According to PBEsol, a neutral Ir antisite on the Sc site in orthorhombic CrIrSc<sub>2</sub>O<sub>8</sub> (Cmmm) (24-atom host supercell, chemical potentials taken from the elemental phases) (remark: doubtful) has a ΔE<sub>f</sub> of 5.87 eV.
At the PBEsol level, TaFeSi (Pnma) shows a mean atomic volume of 13.0 Å3/atom.
According to revTPSS, a (11-20)-oriented surface of trigonal Al<sub>4</sub>P<sub>3</sub>As (P3m1) (9.7 Å thin film) (remark: doubtful: it includes the strain energy of another functional's geometry) has a surface energy per unit area of 0.78 J/m2.
At the PBEsol level, Si incorporated on the Ga sublattice (site 1 of 7) in monoclinic Ga<sub>7</sub>P<sub>2</sub>Sb<sub>5</sub> (Cm) (substitution level 1/21) shows a substitution energy of 0.90 eV.